DFT results

HfTi3AlN3 [No. 187], uniaxial ε_[11-20] = +2%, ε⊥ = 0 by PBEsol => mean nearest-neighbour (NN) spacing 2.199 Å, minimum first-shell coordination distance d_min of Hf 2.192 Å, distance from Hf to its farthest first-shell neighbor 2.224 Å